Calculated properties

Rb3Ac2Ta3O12 [No. 146] by HSE06 -> computed smallest direct band-gap energy E_g,dir 5.01 eV, density 7.85 g cm⁻³, decomposition energy (negative if stable) 84 meV/atom
CuMnSI [No. 24] by HSE06 -> computed smallest direct band-gap energy E_g,dir 2.71 eV, density 4.52 g cm⁻³
AlPO4 [C2] by HSE06 -> computed smallest direct band-gap energy E_g,dir 7.46 eV
LiCoWCl6 [No. 3] by r²SCAN+U -> computed smallest direct band-gap energy E_g,dir 3.30 eV
TaMo2O6 [No. 102] by r²SCAN+U -> computed smallest direct band-gap energy E_g,dir 1.07 eV
K2LaBiSe4 [No. 10] by HSE06+D3 -> computed smallest direct band-gap energy E_g,dir 2.61 eV, density 5.20 g cm⁻³
NaAg(CN)2 [No. 15] by HSE06 -> computed smallest direct band-gap energy E_g,dir 4.23 eV, density 2.72 g cm⁻³, decomposition energy (negative if stable) 231 meV/atom
K3NaRu2O8 [No. 164] by r2SCAN -> computed smallest direct band-gap energy E_g,dir 1.24 eV
Hf3O4F4 [No. 65] by PBE0 -> computed smallest direct band-gap energy E_g,dir 6.93 eV, density 7.50 g cm⁻³, decomposition energy (negative if stable) 3 meV/atom
CsAuO2 [No. 15] by r²SCANh -> computed smallest direct band-gap energy E_g,dir 3.20 eV, density 6.04 g cm⁻³, decomposition energy (negative if stable) -118 meV/atom
CaY2HfO6 [No. 35] by HSE06 -> computed smallest direct band-gap energy E_g,dir 3.13 eV, density 5.48 g cm⁻³, decomposition energy (negative if stable) 299 meV/atom
half-Heusler LiInSn by HSE06 -> computed smallest direct band-gap energy E_g,dir 0.12 eV
half-Heusler HfIrSb [No. 216] by HSE06 -> computed smallest direct band-gap energy E_g,dir 1.66 eV
Ba3SnS4 [No. 160] by HSE06 -> computed smallest direct band-gap energy E_g,dir 2.07 eV
Au4P2S6 [No. 12] by HSE06 -> computed smallest direct band-gap energy E_g,dir 0.94 eV
Cu2GeN2 [No. 122] by HSEsol -> computed smallest direct band-gap energy E_g,dir 1.39 eV, density 7.35 g cm⁻³, decomposition energy (negative if stable) 208 meV/atom
Li11Sr2N5 [No. 65] by HSE06 -> computed smallest direct band-gap energy E_g,dir 0.73 eV
NaLi2AlF6 [No. 33] by PBE0 -> computed smallest direct band-gap energy E_g,dir 10.49 eV, density 2.77 g cm⁻³, decomposition energy (negative if stable) 32 meV/atom
B3O4F [No. 7] by r²SCAN+rVV10 -> computed smallest direct band-gap energy E_g,dir 6.25 eV
NiMoCl6 [No. 5] by r²SCAN+U -> computed smallest direct band-gap energy E_g,dir 1.22 eV
Sr2OI2 [No. 72] by HSE06 -> computed smallest direct band-gap energy E_g,dir 4.44 eV
BaSi2As2 [No. 105] by HSE06 -> computed smallest direct band-gap energy E_g,dir 0.91 eV
AgInAt2 [I4/mcm] by HSE06 -> computed smallest direct band-gap energy E_g,dir 0.92 eV, density 7.35 g cm⁻³
LiCaRhCl6 [No. 163] by r2SCAN -> computed smallest direct band-gap energy E_g,dir 2.08 eV
PdPtS2 [No. 53] by HSE06 -> computed smallest direct band-gap energy E_g,dir 1.26 eV
SbSiI7 [P-3] by HSE06 -> computed smallest direct band-gap energy E_g,dir 2.89 eV
TlUOBr4 [No. 12] by r²SCAN+rVV10 -> computed smallest direct band-gap energy E_g,dir 1.52 eV
Tl2HgO2 [No. 164] by HSE06 -> computed smallest direct band-gap energy E_g,dir 2.57 eV
SeIBr [No. 33] by HSE06 -> computed smallest direct band-gap energy E_g,dir 1.84 eV
PbCdOCl2 [No. 12] by HSE06 -> computed smallest direct band-gap energy E_g,dir 3.80 eV
PbMnO3 [P4mm] by r²SCANh -> computed smallest direct band-gap energy E_g,dir 1.20 eV, density 8.59 g cm⁻³
calcium silicon nitride (CaSiN2) [No. 33] by HSE06 -> computed smallest direct band-gap energy E_g,dir 4.83 eV, density 3.22 g cm⁻³ [experimental value: CaSiN2 (orthorhombic, Pbca): optical gap 4.16 eV (approximate value, diffuse reflection spectrum)]